4H-SiC (No. 186), Co substituting for Si (Co(Si)), 4H polytype, charge -1, spin 2, on the hexagonal site of Si, about Cs symmetry, nucleus: C with 4 Si at 1.88 to 1.89 Å, 4.77 Å from the atom with the most spin, mean of 2 alike by PBEsol on HSE06 geometries (remark: the ground state is unsure; not a gapped ground state in this method) → isotropic ¹³C hyperfine coupling constant 2.89 MHz, anisotropic ¹³C HFC A_aniso (A∥ = A_iso + 2A_aniso) 0.62 MHz, Voronoi spin population of the atom 0.020 electrons